Calculated properties

tetragonal Ba2MgZn in P4/mmm, No. 123 by r²SCAN -> barium 5p occupation number per atom 6.0, occupied Ba 5p band center relative to the Fermi level -14.18 eV, zinc 3d occupation number per atom 10, occupied Zn 3d band center relative to the Fermi level -7.09 eV
ZnIrF6 in P-31c by r²SCAN -> zinc 3d occupation number per atom 9.9, normalized first moment of the occupied Zn 3d projected density of states about the VBM -4.76 eV, iridium 5d occupation number per atom 6.4, normalized first moment of the occupied Ir 5d projected density of states about the VBM -3.21 eV, fluorine 2p occupation number per atom 5.6, normalized first moment of the occupied F 2p projected density of states about the VBM -4.74 eV